Simulation summary

1. zinc-blende gallium arsenide (#216), Ga-site Sb, charge +2, no free-carrier scattering, 1e20 defects/cm³: r2SCAN + T-matrix and Boltzmann transport (remark: this method missed its lab check on dopants that give free carriers; the defect's scattering is probably a little low; the change in the bonds probably reaches beyond the atoms calculated) reduction of the lattice thermal conductivity at 300 K 23 %, added thermal resistivity at 300 K 7.0 m K/kW
2. a single Cu adatom on bare rutile TiO2(110): r2SCAN+rVV10 (remark: may depend on the cell and k-mesh; depends on the slab's thickness) distance to the nearest O atom (at the easiest hop's saddle) 1.90 Å, height above the clean surface's outermost atom (at the easiest hop's saddle) 0.56 Å, Bader charge (at the easiest hop's saddle) 0.76 e, magnitude of its Hirshfeld spin moment (at the easiest hop's saddle) 0.00 μB
3. otherwise H-covered Si(001)-2×1 with rebonded SB steps, reaction SiH2Cl2(g) → SiH2Cl* + Cl* (dissociative adsorption) at two neighbouring rebonded atoms at a step's foot (bare Ge and bare Ge), 4.73 nm² cell: r2SCAN+rVV10 length of the new Si-Ge bond in the product 2.37 Å, length of the new Cl-Ge bond in the product 2.20 Å
4. ordered Ge0.25Si0.75 (#115), Si-site Cd, an ordered alloy, on the 2g site with 2 Si + 2 Ge neighbours at a mean 2.38 Å: DD-RSH-CAM (remark: may be too deep; this method missed its lab check) transition level above valence band (0/-1) 0.42 eV, transition level below conduction band (0/-1) 0.47 eV
5. the reaction Al(CH3)2Cl* + RuF5* → Al(CH3)2ClF* + RuF4* on Al-terminated RuAl(100): harmonic transition-state theory on optB88-vdW//rev-vdW-DF2 (remark: the same calculation in rev-vdW-DF2 missed its lab check on barriers) log10 of the forward rate constant in s⁻¹ (200 °C, per site at unit coverages) 8.7, log10 of the forward rate constant in s⁻¹ (300 °C, per site at unit coverages) 9.5, log10 of the forward rate constant in s⁻¹ (400 °C, per site at unit coverages) 10.1, log10 of the backward rate constant in s⁻¹ (300 °C, per site at unit coverages) -11.2
6. O-vacancy defect in an a-Ga-Zn-O film composition of Ga:Zn = 1:2 (atomic), 156-atom sample no. 1: HISS + transition-state theory with r2SCAN prefactors (remark: a learned potential made the glass; not checked against measurements) log10 of the defect's diffusivity in cm²/s (charge +2, at 100 °C) -23.1, log10 of the defect's diffusivity in cm²/s (charge +2, at 200 °C) -18.3, log10 of the defect's diffusivity in cm²/s (charge +2, at 300 °C) -15.2, log10 of the defect's diffusivity in cm²/s (charge +2, at 400 °C) -13.1
7. cubic Y2O3 (Ia-3), Cu on Y's site, in its lowest form at each charge: DD-r2SCAN (remark: not checked against measurements) relaxation volume (charge -1, Fermi level at the valence band top) -3.5 Å³, relaxation volume (charge -1, Fermi level at the conduction band bottom) -8.2 Å³
8. gas-phase reaction HfI4 + SiH3OH → Hf(OSiH3)I3 + HI, second reactant: a molecular model of a lone silanol, in its smallest model; surface modeled: silica: ωB97X-D3(BJ) reaction entropy at 298 K and 1 bar 13.1 J/(mol K), zero-point contribution to the reaction enthalpy -11.3 kJ/mol
9. the aqueous cleavage of the Si-O bond of Si(OH)3-OSiH3 (a cluster model of SiO2) by HF, no further explicit waters, etchant at 1 mol/L, associative path: r2SCAN-D4/SMD//B3LYP-D4 (remark: this method missed its lab check) Gibbs energy of the reactant complex relative to the separated reactants (25 °C) 4.7 kJ/mol, Gibbs energy of the first transition state relative to the separated reactants (Si-F forms and H transfer, 25 °C) 89.9 kJ/mol, Gibbs energy of the intermediate relative to the separated reactants (adduct, 25 °C) 1.9 kJ/mol, Gibbs energy of the second transition state relative to the separated reactants (Si-O breaks and H transfer, 25 °C) 82.3 kJ/mol, Gibbs energy of the product complex relative to the separated reactants (25 °C) -10.5 kJ/mol
10. isolated K⁰–Mn⁰ atom pair, lowest electronic state found, spin-unrestricted: scalar-relativistic Hartree-Fock (remark: unlike r2SCAN's) net number of unpaired spins (0.9 Å apart) 2, net number of unpaired spins (1.2 Å apart) 4, net number of unpaired spins (1.3 Å apart) 4, net number of unpaired spins (1.4 Å apart) 4, net number of unpaired spins (1.5 Å apart) 4, net number of unpaired spins (1.8 Å apart) 6
11. silicon nitride wet-etch step in which aqueous F⁻ with NH4⁺ breaks the Si-N bond of the model cluster Si(NHSiH3)2(OH)-NHSiH3, 3 further explicit waters, etchant at 1 mol/L, its parts already together, associative path: ωB97M-V/SMD//B3LYP-D4 (remark: this method missed its lab check; a lower path may exist; ωB97M-V's Si-N barriers are far below those from measured etch rates) Gibbs energy barrier at 25 °C (largest rise from the reactants or any minimum reached first) 79.0 kJ/mol, log10 of the Eyring rate per bond in s⁻¹ (25 °C, 1 mol/L of preassociated etchant) -1.0
12. diamond cubic silicon, defect pair of substitutional Sb and a H interstitial defect, net spin 0 μB at charge +2 and 1 μB at charge +1: r2SCAN + one-dimensional multiphonon theory with HSE06 coupling (remark: one charge is never the lowest (negative U); the pair isn't bound at some charges; from an extrapolated curve; other routes probably dominate; such values missed their lab check badly, and real capture can be far faster) direct multiphonon capture cross-section at 300 K (electron capture at charge +2) 1.1e-18 cm²